Calculated properties

PBE+D3(BJ) run on titanium trisulfide (TiS3) (space group P21/m), biaxially strained by -0.75% in the (001) plane finished: strain energy per atom = 1.207 meV per atom, average in-plane stress (σ_xx + σ_yy)/2 (tensile > 0) = -1.260 GPa
DFT-PBEsol run on InAl2N3 (space group P3m1), -4.5% biaxial strain in the (0001) plane finished: strain energy per atom = 62.96 meV per atom, average in-plane stress (σ_xx + σ_yy)/2 (tensile > 0) = -19.73 GPa
PET-OMat-S (machine-learned potential) run on Fe1 Te2 Zr6 (space group P-62m), [1-100] axis strained by +3%, remaining dimensions unchanged finished: strain energy per atom = 9.406 meV per atom, σ_uniaxial (tensile > 0) = 4.558 GPa
SevenNet-0 (machine-learned potential) run on Fe3PtPdNi (space group Amm2), -0.8% uniaxial strain along [100] finished: strain energy per atom = 0.412 meV per atom, σ_uniaxial (tensile > 0) = -1.274 GPa
MACE-MPA-0+D3(BJ) (machine-learned potential) run on ordered W0.75Mo0.25Se2 (space group Imm2), biaxially strained by -1.6% in the (010) plane finished: strain energy per atom = 7.355 meV per atom, average in-plane stress (σ_xx + σ_yy)/2 (tensile > 0) = -3.637 GPa
MACE-MPA-0+D3(BJ) (machine-learned potential) run on ordered In0.75Ga0.25P (space group P-4m2), biaxially strained by -1.6% in the (001) plane finished: strain energy per atom = 3.784 meV per atom, average in-plane stress (σ_xx + σ_yy)/2 (tensile > 0) = -1.593 GPa
DFT-PBE run on Cd1 Hf1 Rb2 Se4 (space group P-6m2), biaxially strained by -0.75% in the (0001) plane finished: strain energy per atom = 0.861 meV per atom, average in-plane stress (σ_xx + σ_yy)/2 (tensile > 0) = -0.486 GPa
DFT-PBEsol run on ordered Sc0.6Al0.4N (space group R-3m), biaxially strained by +1.2% in the (0001) plane finished: strain energy per atom = 4.623 meV per atom, average in-plane stress (σ_xx + σ_yy)/2 (tensile > 0) = 6.279 GPa
MACE-MPA-0 (machine-learned potential) run on Ga2PAs (space group Cm), -2% biaxial strain in the (100) plane finished: strain energy per atom = 8.612 meV per atom, average in-plane stress (σ_xx + σ_yy)/2 (tensile > 0) = -3.143 GPa
DFT-PBEsol run on Ge1 Sb2 Se1 Te3, 2D slab, ΔL/L_0 = +3.6% along the in-plane direction orthogonal to a shortest lattice vector, other dimensions clamped finished: strain energy per atom = 7.433 meV per atom, uniaxial membrane stress (negative in compression) = 2.950 N/m
PET-OMAD-S+D3(BJ) (machine-learned potential) run on CaGa4O7 (space group C2/c), +2% biaxial strain in the (001) plane, other dimensions held finished: strain energy per atom = 7.577 meV per atom, average in-plane stress (σ_xx + σ_yy)/2 (tensile > 0) = 4.431 GPa
PET-MAD-S 1.6 (machine-learned potential) run on Ta2Nb2MoC5 (space group R-3m), +3% biaxial strain in the (0001) plane, other dimensions held finished: strain energy per atom = 35.32 meV per atom, average in-plane stress (σ_xx + σ_yy)/2 (tensile > 0) = 16.78 GPa
MACE-MPA-0 (machine-learned potential) run on Co1 Mn1 Sc1 (space group Amm2), biaxially strained by +1% in the (100) plane finished: strain energy per atom = 2.098 meV per atom, average in-plane stress (σ_xx + σ_yy)/2 (tensile > 0) = 2.359 GPa
DFT-PBEsol run on CsRbClI (space group P4mm), -3.6% biaxial strain in the (001) plane finished: strain energy per atom = 12.41 meV per atom, average in-plane stress (σ_xx + σ_yy)/2 (tensile > 0) = -1.118 GPa
rigid-ion Morse (force field) run on iron sesquioxide (Fe2O3) (space group R-3c), [1-100] axis strained by +1.5%, remaining dimensions unchanged finished: strain energy per atom = 2.481 meV per atom, σ_uniaxial (tensile > 0) = 5.535 GPa
CHGNet 0.3.0 (machine-learned potential) run on ordered Sn0.25Ge0.5Si0.25O2 (space group P-1), biaxially strained by +2% in the (001) plane finished: strain energy per atom = 7.319 meV per atom, average in-plane stress (σ_xx + σ_yy)/2 (tensile > 0) = 5.672 GPa
GFN1-xTB (tight binding) run on h-boron nitride, +1.5% [1-100] uniaxial strain finished: strain energy per atom = 4.888 meV per atom, σ_uniaxial (tensile > 0) = 11.31 GPa
DFT-PBE run on 19H-silicon carbide (space group P3m1), biaxially strained by +0.5% in the (10-10) plane finished: strain energy per atom = 0.611 meV per atom, average in-plane stress (σ_xx + σ_yy)/2 (tensile > 0) = 2.631 GPa
PET-OMAD-S (machine-learned potential) run on As1 Ni6 P3 Sc1 (space group P-6m2), +2.4% [0001] uniaxial strain finished: strain energy per atom = 4.069 meV per atom, σ_uniaxial (tensile > 0) = 4.507 GPa
DFT-PBE run on silicon (Si) (space group C2/m), +1.6% biaxial strain parallel to (001), zero out-of-plane strain finished: strain energy per atom = 6.106 meV per atom, average in-plane stress (σ_xx + σ_yy)/2 (tensile > 0) = 2.787 GPa
MEAM (force field) run on B2 CoFe (space group Pm-3m), +2.4% [001] uniaxial strain finished: strain energy per atom = 1.583 meV per atom, σ_uniaxial (tensile > 0) = 1.742 GPa
PBE+D3(BJ) run on Cd2 Cl3 P3 Zr2 (space group C2/m), [001] axis strained by +3%, remaining dimensions unchanged finished: strain energy per atom = 5.884 meV per atom, σ_uniaxial (tensile > 0) = 2.750 GPa
DFT-PBE run on Ge1 O6 Si2 (space group C2), biaxially strained by -1.5% in the (001) plane finished: strain energy per atom = 1.680 meV per atom, average in-plane stress (σ_xx + σ_yy)/2 (tensile > 0) = -1.233 GPa
DFT-r2SCAN run on molybdenum mononitride (MoN) (space group P63/mmc), +1.6% [0001] uniaxial strain finished: strain energy per atom = 5.016 meV per atom, σ_uniaxial (tensile > 0) = 10.03 GPa
PET-OMat-S (machine-learned potential) run on Ru3 Si1 Sn1 Y1 (space group P-6m2), biaxially strained by +2.4% in the (0001) plane finished: strain energy per atom = 12.59 meV per atom, average in-plane stress (σ_xx + σ_yy)/2 (tensile > 0) = 4.413 GPa
DFT-PBE run on Ba2 La1 Nb1 O6 (space group C2/m), biaxially strained by -1.2% in the (001) plane finished: strain energy per atom = 2.485 meV per atom, average in-plane stress (σ_xx + σ_yy)/2 (tensile > 0) = -2.043 GPa
EAM (force field) run on Fe3Co4Ni5 (space group Pmm2), +5.4% shear strain between [001] and [010] finished: strain energy per atom = 10.98 meV per atom, shear stress = 5.859 GPa
EAM (force field) run on Al2 Cu3 Ni2 (space group R3m), biaxially strained by -2% in the (0001) plane (remark: doubtful: it relaxed to a cell whose proportions differ from the given one's by over 8%) finished: strain energy per atom = 5.038 meV per atom, average in-plane stress (σ_xx + σ_yy)/2 (tensile > 0) = -3.330 GPa
rigid-ion Morse (force field) run on ordered Ge0.75Si0.25O2 (space group Cmmm), +1.5% biaxial strain parallel to (001), zero out-of-plane strain finished: strain energy per atom = 7.402 meV per atom, average in-plane stress (σ_xx + σ_yy)/2 (tensile > 0) = 8.220 GPa
PET-MAD-S 1.6 (machine-learned potential) run on La1 Na1 O6 Zr2 (space group Imm2), -1% [010] uniaxial strain finished: strain energy per atom = 1.028 meV per atom, σ_uniaxial (tensile > 0) = -2.468 GPa
PET-OMAD-S (machine-learned potential) run on Ge1 Si1 Sn1 (space group P-3m1), -0.75% [11-20] uniaxial strain finished: strain energy per atom = 0.351 meV per atom, σ_uniaxial (tensile > 0) = -0.610 GPa
rigid-ion Morse (force field) run on ordered Mg0.2Zn0.8O (space group P3m1), biaxially strained by -1% in the (0001) plane finished: strain energy per atom = 1.343 meV per atom, average in-plane stress (σ_xx + σ_yy)/2 (tensile > 0) = -1.876 GPa